TiICl2 (space group P-1) by r2SCAN+U+rVV10 -> average spin moment m_s per Ti site including the moments it induces 1 Bohr magnetons
TlCuAsO4 (space group C2/c) by r2SCAN+U -> average spin moment m_s per Cu site including the moments it induces 1 Bohr magnetons
KCoRhSe3 (space group P2_1/m) by DFT-r2SCAN (remark: With all its spins parallel, the crystal lies 68 meV per spin above this order in r2SCAN, which is far more than in the model. So its spins don't follow the model, and none of these values can be relied on) -> average spin moment m_s per Co site including the moments it induces 2.7 Bohr magnetons
double perovskite Sr2NiTeO6 (space group C2/m) by r2SCAN+U -> average spin moment m_s per Ni site including the moments it induces 2 Bohr magnetons
Sr2YReO6 double perovskite by DFT-r2SCAN -> average spin moment m_s per Re site including the moments it induces 2 Bohr magnetons
EuSnP (space group P4/nmm) by r2SCAN+U -> average spin moment m_s per Eu site including the moments it induces 6.91 Bohr magnetons
AgNi2GaF8 (space group Cmmm) by r2SCAN+U -> average spin moment m_s per Ni site including the moments it induces 2 Bohr magnetons
LiTlMn2Cl6 (space group C2/c) by r2SCAN+U+rVV10 -> average spin moment m_s per Mn site including the moments it induces 5 Bohr magnetons